r2SCAN-D4//ωB97X-D3(BJ) run on the product complex of the gas-phase reaction Si(CH3)3(NHSi(CH3)3) + HOSiH2OSiH2OH → Si(CH3)3(OSiH2OSiH2OH) + Si(CH3)3(NH2), singlet; path: proton relay through the neighboring OH; second reactant: a molecular model of a pair of neighbouring silanols; surface modeled: silica (remark: not checked against measurements) finished: enthalpy at 298 K relative to the separated reactants = -108.1 kJ/mol
PW6B95-D3(BJ)//ωB97X-D3(BJ) run on product complex of the gas-phase silylation Ti(N(CH3)2)4 + SiH4 → Ti(N(CH3)2)3(SiH3) + HN(CH3)2, 2S+1 = 1 (remark: not checked against measurements) finished: enthalpy at 298 K relative to the separated reactants = 35.5 kJ/mol
r2SCAN-D4//ωB97X-D3(BJ) run on the product complex of the gas-phase silylation Pt(MeCp)(CH3)3 + SiH4 → Pt(SiH3)(CH3)3 + MeCpH, singlet; MeCpH: 1-methylcyclopentadiene (remark: not checked against measurements) finished: enthalpy at 298 K relative to the separated reactants = -22.1 kJ/mol
r2SCAN-D4//ωB97X-D3(BJ) run on entrance-channel complex of the gas-phase TaBr5 + SiH3 → TaBr4 + SiH3Br abstraction, S = 1/2 (remark: not checked against measurements; strong spin-orbit coupling is left out) finished: enthalpy at 298 K relative to the separated reactants = -13.5 kJ/mol